{"formula": "Mo2SiO5", "sg": "I41md, no. 109", "case": "non-spin-polarized", "xc": "DFT (r2SCAN)", "computed band gap [eV]": 0.00}
{"formula": "W2PdBeO8", "sg": "P42/m, no. 84", "case": "start: HSE06", "xc": "GW (G0W0@HSE06)", "computed band gap [eV]": 5.07}
{"formula": "Al4GeO8", "sg": "P21/c, no. 14", "xc": "hybrid DFT (HSE06)", "computed band gap [eV]": 5.86}
{"formula": "Cs7In5Si6O22", "sg": "Pm", "xc": "r2SCANh", "computed band gap [eV]": 2.97}
{"formula": "Sn2K2Se3", "sg": "P213, no. 198", "xc": "hybrid DFT (HSE06)", "computed band gap [eV]": 2.36}
{"formula": "FeCuBaF6", "sg": "P21/c, no. 14", "xc": "r2SCAN+U", "computed band gap [eV]": 0.00}
{"formula": "NiMgH2", "sg": "P4/mmm, no. 123", "xc": "hybrid DFT (HSE06)", "computed band gap [eV]": 0.00}
{"formula": "Ti2O3", "sg": "Fddd, no. 70", "xc": "hybrid DFT (HSE06)", "computed band gap [eV]": 0.00, "experiment": "Ti2O3 (phase not stated): band gap 0.2 eV (semiconducting phase below 390 K)"}
{"formula": "Zn2Cu2O3", "sg": "Amm2, no. 38", "case": "non-spin-polarized", "xc": "r2SCAN+U", "computed band gap [eV]": 0.60}
{"formula": "InI", "sg": "Cmcm, no. 63", "case": "start: r²SCAN", "xc": "GW (G0W0@r2SCAN)", "computed band gap [eV]": 1.92}
{"formula": "Mn11As4Te5", "sg": "Cmme, no. 67", "xc": "r2SCAN+rVV10", "computed band gap [eV]": 0.93}
{"formula": "Mn3HTe2Br", "sg": "P2221, no. 17", "xc": "hybrid DFT (HSE06)", "computed band gap [eV]": 0.78}